compound	system	functional	remark	activation barrier from the adsorbed state [eV]	E_TS − E(separated reactants) [eV]
H-terminated Si(100)-(2×1), one H per surface dimer atom	reaction AsH3 → AsH2* + H* (opening one of the surface's Si-Si bonds), cell footprint 1.18 nm²	ωB97M-V//r2SCAN+rVV10	r2SCAN+rVV10 missed its lab check on barriers	1.99	1.71
amorphous SiO2 with 4.1 OH/nm²	reaction FC6H4NH2 → C6H5FN* + H* (by N-H scission, opening one of the surface's Si-O bonds), cell footprint 1.45 nm²	ωB97M-V//r2SCAN+rVV10	r2SCAN+rVV10 missed its lab check on barriers; one patch of a glass that a learned potential made; the slab has a lower form	1.76	0.61